crystal & symmetry & system & method & remark & result \\
\hline
FeRhCoGa & F-43m & (110) surface, 8.2 Å film & GGA-PBEsol & - & density of states within about 0.2 eV of the Fermi level 0.597 states/eV per atom; spin polarisation near the Fermi level -24.01 %; largest spin moment on one atom 3.018 μB \\
Cs2In2As2O & C2/m, monoclinic & (0 1 0) slab, 10.8 Å thick layer & HSE & - & calculated band gap 1.48 eV \\
Fe3SnGe & - & slab model of the (10-11) surface, ~8 Å thick, indexed on the ordered crystal's axes, outermost Fe replaced by Ru & GGA-PBEsol & - & density of states within about 0.2 eV of the Fermi level 0.696 states/eV per atom; spin polarisation near the Fermi level 1.52 %; largest spin moment on one atom 2.002 μB \\
Nb4AgSnC2 & P-6m2, hexagonal & - & GGA-PBEsol & - & density of states within about 0.2 eV of the Fermi level 0.532 states/eV per atom \\
CdZnGe2O6 & C2/c, monoclinic & (0 0 1) slab, 10.6 Å thick layer & BEEF-vdW & - & electron affinity 5.30 eV \\
yttrium disulfide (YS2) & C2/m, monoclinic & - & r²SCAN & - & mean electron mass 0.44 m_e \\
MgAu2Ga & P6_3/mmc, hexagonal & (10-10) slab, 11.4 Å thick layer & vdW-DF-cx & - & calculated band gap 0.00 eV \\
Cd5HgS3TeSe2 & Cm, monoclinic & - & optPBE-vdW & doubtful: it includes the strain energy of another functional's geometry & energy of mixing from Cd5HgS3Te3 and Cd5HgS3Se3 in the Cm structure 8.596 meV/atom \\
ordered Sn0.4Si0.2Ge0.4 & C2/m, monoclinic & (1 0 0) slab, 9.4 Å thick layer & r²SCAN & doubtful & density of states within about 0.2 eV of the Fermi level 0.519 states/eV per atom \\
Sc4HfPd5 & P4/mmm & (101) surface, 12.8 Å film & vdW-DF & doubtful: it includes the strain energy of another functional's geometry & surface energy 1.64 J/m2 \\
TlMnAlF6 & P312, trigonal & neutral interstitial aluminum, supercell size: 27 atoms, reference: pure elements & GGA-PBEsol & doubtful: the cell isn't fully relaxed & defect formation energy 2.27 eV \\
Mn4NiAuN2 & P-6m2 & - & r²SCAN & doubtful & bulk modulus 129 GPa \\
Fe15Si & Pm-3m, cubic & neutral vacancy on the iron sublattice (site 4 of 4), Fe-rich environment, 32 atoms per supercell & GGA-PBEsol & - & defect formation energy 2.19 eV \\
Hf3SSe2Te3 & R3, rhombohedral & 2D sheet, 1 layer thick & GGA-PBEsol & - & calculated band gap 0.00 eV \\
Ta3Ru4Cu & Pmmm, orthorhombic & neutral vacancy on the ruthenium sublattice (next to 2 Cu, 6 Ru and 6 Ta), supercell size: 32 atoms, reference: pure elements & HSE & doubtful: it includes the strain energy of another functional's geometry & defect formation energy 2.69 eV \\
VMoNi14 & Imm2 & - & GGA-PBEsol & - & volume 10.7 Å³/atom \\